First-principles data

We ran DFT-HSE06 on a (110)-oriented slab of GdPtSi (about 7 Å thick, with Ni for the outermost Pt) and found that its density of states within about 0.2 eV of the Fermi level is 0.396 states/eV per atom, its spin polarisation near the Fermi level is 16.28 % and its largest spin moment on one atom is 7.161 μB. When Ca2Zn3 (P4/mbm) is calculated with DFT-r2SCAN (remark: doubtful), the density of states within about 0.2 eV of the Fermi level is 0.604 states/eV per atom. When the (100) surface of Y2ScIn2 (P4/mbm) (15.6 Å film) is calculated with DFT (LDA), the density of states within about 0.2 eV of the Fermi level is 1.225 states/eV per atom. When NbW4(110) surface (C2/m) (12.7 Å film) is calculated with r2SCAN+SOC, the density of states within about 0.2 eV of the Fermi level is 0.599 states/eV per atom. We ran optB88-vdW on the (10-11) face of AlB2 (aluminium diboride) (P6/mmm) (10.2 Å film) and found that its density of states within about 0.2 eV of the Fermi level is 0.092 states/eV per atom. When Y2HfN3(110) surface (I4/mmm) (9.5 Å film) is calculated with MS1, the density of states within about 0.2 eV of the Fermi level is 0.196 states/eV per atom. When the (100) surface of LaAu2Zn2 (I4/mmm) (8.2 Å film) is calculated with DFT-HSE06, the density of states within about 0.2 eV of the Fermi level is 0.437 states/eV per atom. When the (100) surface of Ti2RuCoSi2 (Pmn21) (5.7 Å film) is calculated with DFT-r2SCAN, the density of states within about 0.2 eV of the Fermi level is 0.457 states/eV per atom. When TaRu2In(110) surface (Fm-3m) (6.7 Å film) is calculated with WC (remark: doubtful), the density of states within about 0.2 eV of the Fermi level is 0.832 states/eV per atom. When the (001) surface of SnSeTe (Pnma) (8.8 Å film) is calculated with PBEsol+D3, the density of states within about 0.2 eV of the Fermi level is 0.155 states/eV per atom. We ran DFT-HSE06 on Ta3Au(110) surface (P4/mmm) (7.1 Å film) and found that its density of states within about 0.2 eV of the Fermi level is 0.636 states/eV per atom. When LaRhAsF (P4/nmm) is calculated with r2SCAN+SOC (remark: doubtful: the average over energy may be far from the value at the Fermi level itself, and can even change the other way), the density of states within about 0.2 eV of the Fermi level is 0.426 states/eV per atom. When the (110) surface of Ta3MoN4 (P2/m) (7.5 Å film) is calculated with HISS, the density of states within about 0.2 eV of the Fermi level is 0.371 states/eV per atom. When CaY3(0001) surface (P6_3/mmc) (11.4 Å film) is calculated with MGGAC, the density of states within about 0.2 eV of the Fermi level is 2.446 states/eV per atom. When IrPd2Te6(10-10) surface (P-31m) (12.3 Å film) is calculated with DFT-r2SCAN, the density of states within about 0.2 eV of the Fermi level is 0.538 states/eV per atom. We ran HISS on Ni8Al (I4/mmm) and found that its density of states within about 0.2 eV of the Fermi level is 0.195 states/eV per atom, its spin polarisation near the Fermi level is 1.45 % and its largest spin moment on one atom is 0.769 μB. When Ta3NbC (C2/m) is calculated with optB88-vdW, the density of states within about 0.2 eV of the Fermi level is 0.623 states/eV per atom. We ran DFT-HSE06 on Pd3ZnIn2(101) surface (P4/mmm) (12.0 Å film) and found that its density of states within about 0.2 eV of the Fermi level is 0.283 states/eV per atom. When the (110) surface of Hf2ZrIrN (Cmcm) (6.2 Å film) is calculated with DFT-PBEsol (remark: doubtful), the density of states within about 0.2 eV of the Fermi level is 0.516 states/eV per atom. We ran DFT-r2SCAN on Hf2PdH2(101) surface (I4/mmm) (6.1 Å film) and found that its density of states within about 0.2 eV of the Fermi level is 0.612 states/eV per atom. When Au4GaSnSb2 (I4/mmm) is calculated with DFT-PBEsol (remark: doubtful), the density of states within about 0.2 eV of the Fermi level is 0.483 states/eV per atom. We ran DFT-r2SCAN on the (101) surface of VPd5Cu4 (P4/mmm) (11.8 Å film) and found that its density of states within about 0.2 eV of the Fermi level is 0.565 states/eV per atom, its spin polarisation near the Fermi level is 22.61 % and its largest spin moment on one atom is 1.915 μB. We ran DFT-HSE06 on BaSr2Ca3 (P4/mmm) and found that its density of states within about 0.2 eV of the Fermi level is 1.195 states/eV per atom. When La6RhCo2(11-20) surface (P-31m) (3.5 Å film) is calculated with DFT-PBEsol, the density of states within about 0.2 eV of the Fermi level is 1.058 states/eV per atom. We ran DFT-PBEsol on the (100) surface of Mg2Ga2Al3 (C2/m) (9.4 Å film) and found that its density of states within about 0.2 eV of the Fermi level is 0.298 states/eV per atom. When L12 ScRh3(311) surface (5.8 Å film) is calculated with DFT (LDA), the density of states within about 0.2 eV of the Fermi level is 1.235 states/eV per atom. When Hf3Zr2Mn (Cmmm) is calculated with DFT-HSE06, the density of states within about 0.2 eV of the Fermi level is 0.393 states/eV per atom. We ran DFT-PBEsol on Co3Ni3Cu(10-10) surface (P6_3/m) (11.3 Å film) and found that its density of states within about 0.2 eV of the Fermi level is 1.179 states/eV per atom, its spin polarisation near the Fermi level is -69.84 % and its largest spin moment on one atom is 1.900 μB. We ran DFT-HSE06 on the (010) surface of Sr2PdAuIn4 (Amm2) (9.1 Å film) (remark: doubtful) and found that its density of states within about 0.2 eV of the Fermi level is 0.481 states/eV per atom. We ran GAM on MgSc5Se6(010) surface (C2/m) (17.2 Å film) and found that its density of states within about 0.2 eV of the Fermi level is 0.607 states/eV per atom. We ran DFT-PBEsol on LaPdCuGa (R3m) and found that its density of states within about 0.2 eV of the Fermi level is 0.666 states/eV per atom and its mean Fermi velocity is 4.304 10⁵ m/s. When Ti2MnFe(110) surface (P4/mmm) (8.3 Å film) is calculated with DFT-r2SCAN (remark: doubtful), the density of states within about 0.2 eV of the Fermi level is 0.924 states/eV per atom, the spin polarisation near the Fermi level is -42.49 % and the largest spin moment on one atom is 3.419 μB.